| Compound | Symmetry | Theory | Remark | Result |
|---|---|---|---|---|
| AsCsNa<sub>2</sub> | R-3m | PET-MAD-S 1.6 (machine-learned potential) | - | elastic stiffness c44 4.38 GPa; Poisson's ratio ν<sub>H</sub> in the Hill approximation 0.222; isotropic aggregate V<sub>P</sub> 2.920 km/s; transverse elastic wave velocity in the polycrystal 1.746 km/s; Debye temperature from elastic wave velocities 177.7 K |
| CdHg<sub>6</sub>Te<sub>7</sub> | R3m | Stillinger-Weber (force field) | - | elastic stiffness c44 13.63 GPa; Poisson's ratio ν<sub>H</sub> in the Hill approximation 0.340; isotropic aggregate V<sub>P</sub> 2.838 km/s; transverse elastic wave velocity in the polycrystal 1.396 km/s; Debye temperature from elastic wave velocities 144.5 K |
| CoPdNi4 | P3m1 | PET-OMat-S (machine-learned potential) | - | elastic stiffness c44 72.31 GPa; Poisson's ratio ν<sub>H</sub> in the Hill approximation 0.307; isotropic aggregate V<sub>P</sub> 5.714 km/s; transverse elastic wave velocity in the polycrystal 3.014 km/s; Debye temperature from elastic wave velocities 442.2 K |
| PbTe<sub>2</sub>Zn | P3m1 | LDA | - | elastic stiffness c44 7.69 GPa; Poisson's ratio ν<sub>H</sub> in the Hill approximation 0.301 |
| HfZrGa | P4/nmm | MACE-MPA-0 (machine-learned potential) | - | elastic stiffness c44 30.45 GPa; Poisson's ratio ν<sub>H</sub> in the Hill approximation 0.337; isotropic aggregate V<sub>P</sub> 3.781 km/s; transverse elastic wave velocity in the polycrystal 1.873 km/s; Debye temperature from elastic wave velocities 228.7 K |
| InSbTe<sub>2</sub> | P4/mmm | PBEsol | - | elastic stiffness c44 9.54 GPa; Poisson's ratio ν<sub>H</sub> in the Hill approximation 0.345; isotropic aggregate V<sub>P</sub> 3.345 km/s; transverse elastic wave velocity in the polycrystal 1.627 km/s; Debye temperature from elastic wave velocities 175.2 K |
| BaCd<sub>2</sub>O<sub>3</sub> | P-3m1 | PET-OMAD-S (machine-learned potential) | - | elastic stiffness c44 42.25 GPa; Poisson's ratio ν<sub>H</sub> in the Hill approximation 0.350; isotropic aggregate V<sub>P</sub> 4.645 km/s; transverse elastic wave velocity in the polycrystal 2.229 km/s; Debye temperature from elastic wave velocities 301.9 K |
| C<sub>2</sub>SiTi | P-4m2 | MACE-MPA-0 (machine-learned potential) | - | elastic stiffness c44 79.63 GPa; Poisson's ratio ν<sub>H</sub> in the Hill approximation 0.340; isotropic aggregate V<sub>P</sub> 8.417 km/s; transverse elastic wave velocity in the polycrystal 4.144 km/s; Debye temperature from elastic wave velocities 608.3 K |
| Al<sub>2</sub>Ru<sub>5</sub> | R-3m | PBEsol | - | elastic stiffness c44 54.90 GPa; largest atomic spin magnetic moment 1.055 Bohr magnetons |
| InTe<sub>2</sub>Y | R-3m | SOGGA | - | elastic stiffness c44 36.60 GPa; Poisson's ratio ν<sub>H</sub> in the Hill approximation 0.215; isotropic aggregate V<sub>P</sub> 3.245 km/s; transverse elastic wave velocity in the polycrystal 1.956 km/s; Debye temperature from elastic wave velocities 204.4 K |
| BrIN<sub>2</sub>Zn<sub>4</sub> | R-3m | PET-MAD-S 1.6 (machine-learned potential) | - | elastic stiffness c44 9.38 GPa; Poisson's ratio ν<sub>H</sub> in the Hill approximation 0.383 |
| AlIn<sub>3</sub>Sb<sub>4</sub> | I-42m | PET-OMAD-S (machine-learned potential) | - | elastic stiffness c44 28.93 GPa; Poisson's ratio ν<sub>H</sub> in the Hill approximation 0.282; H<sub>V</sub> (empirical estimate) 3.312 GPa; isotropic aggregate V<sub>P</sub> 3.661 km/s; transverse elastic wave velocity in the polycrystal 2.018 km/s; Debye temperature from elastic wave velocities 208.6 K |
| GeNb<sub>2</sub>Ni<sub>2</sub>Si | P4mm | MACE-MPA-0 (machine-learned potential) | - | elastic stiffness c44 94.32 GPa; Poisson's ratio ν<sub>H</sub> in the Hill approximation 0.310; isotropic aggregate V<sub>P</sub> 6.214 km/s; transverse elastic wave velocity in the polycrystal 3.260 km/s; Debye temperature from elastic wave velocities 448.5 K |
| Ca<sub>2</sub>SiTe<sub>4</sub> | I-42m | GAM | doubtful: the cell is unstable against strain in DFT | elastic stiffness c44 3.75 GPa; Poisson's ratio ν<sub>H</sub> in the Hill approximation 0.406; isotropic aggregate V<sub>P</sub> 2.418 km/s; transverse elastic wave velocity in the polycrystal 0.961 km/s; Debye temperature from elastic wave velocities 91.41 K |
| CaCu<sub>2</sub>S<sub>4</sub>Si | I-42m | PET-OMAD-S (machine-learned potential) | - | elastic stiffness c44 24.90 GPa; Poisson's ratio ν<sub>H</sub> in the Hill approximation 0.387; isotropic aggregate V<sub>P</sub> 4.881 km/s; transverse elastic wave velocity in the polycrystal 2.095 km/s; Debye temperature from elastic wave velocities 264.3 K |
| LaRuBN | P4/nmm | MACE-MPA-0 (machine-learned potential) | - | elastic stiffness c44 38.07 GPa; Poisson's ratio ν<sub>H</sub> in the Hill approximation 0.346; isotropic aggregate V<sub>P</sub> 4.720 km/s; transverse elastic wave velocity in the polycrystal 2.287 km/s; Debye temperature from elastic wave velocities 316.9 K |
| Pb<sub>4</sub>SSe<sub>2</sub>Te | P4/mmm | GFN1-xTB (tight binding) | - | elastic stiffness c44 10.98 GPa; Poisson's ratio ν<sub>H</sub> in the Hill approximation 0.315; isotropic aggregate V<sub>P</sub> 4.149 km/s; transverse elastic wave velocity in the polycrystal 2.155 km/s; Debye temperature from elastic wave velocities 241.2 K |
| stannite Cu<sub>2</sub>HgSiTe<sub>4</sub> | I-42m | PET-OMAD-S (machine-learned potential) | - | elastic stiffness c44 27.37 GPa; Poisson's ratio ν<sub>H</sub> in the Hill approximation 0.340; isotropic aggregate V<sub>P</sub> 3.479 km/s; transverse elastic wave velocity in the polycrystal 1.712 km/s; Debye temperature from elastic wave velocities 189.6 K |
| InAl4P2N3 | R3m | PET-OMat-S (machine-learned potential) | - | elastic stiffness c44 47.33 GPa; Poisson's ratio ν<sub>H</sub> in the Hill approximation 0.289; H<sub>V</sub> (empirical estimate) 8.221 GPa; isotropic aggregate V<sub>P</sub> 7.204 km/s; transverse elastic wave velocity in the polycrystal 3.922 km/s; Debye temperature from elastic wave velocities 524.4 K |
| C<sub>2</sub>Nb<sub>4</sub>PSn | P-6m2 | PET-MAD-S 1.6 (machine-learned potential) | - | elastic stiffness c44 99.27 GPa; Poisson's ratio ν<sub>H</sub> in the Hill approximation 0.276; isotropic aggregate V<sub>P</sub> 5.947 km/s; transverse elastic wave velocity in the polycrystal 3.306 km/s; Debye temperature from elastic wave velocities 446.0 K |
| MgSc<sub>2</sub>Zr | P4mm | PET-MAD-S 1.6 (machine-learned potential) | - | elastic stiffness c44 45.79 GPa; Poisson's ratio ν<sub>H</sub> in the Hill approximation 0.303; isotropic aggregate V<sub>P</sub> 4.928 km/s; transverse elastic wave velocity in the polycrystal 2.619 km/s; Debye temperature from elastic wave velocities 302.5 K |
| GeNi<sub>5</sub>Si | P4/mmm | PET-OMat-S (machine-learned potential) | - | elastic stiffness c44 107.4 GPa; Poisson's ratio ν<sub>H</sub> in the Hill approximation 0.315; isotropic aggregate V<sub>P</sub> 6.024 km/s; transverse elastic wave velocity in the polycrystal 3.129 km/s; Debye temperature from elastic wave velocities 458.0 K |
| CsIrSe<sub>2</sub> | R3m | SevenNet-l3i5 (machine-learned potential) | - | elastic stiffness c44 19.18 GPa; Poisson's ratio ν<sub>H</sub> in the Hill approximation 0.328; isotropic aggregate V<sub>P</sub> 3.458 km/s; transverse elastic wave velocity in the polycrystal 1.748 km/s; Debye temperature from elastic wave velocities 195.2 K |
| NbPtTi<sub>2</sub> | Fm-3m | PBEsol | - | elastic stiffness c44 65.06 GPa; direction-averaged Drude plasma frequency 4.484 eV; (ρλ)_avg over directions 9.917 10⁻¹⁶ Ω m²; Poisson's ratio ν<sub>H</sub> in the Hill approximation 0.324; isotropic aggregate V<sub>P</sub> 5.283 km/s; transverse elastic wave velocity in the polycrystal 2.694 km/s |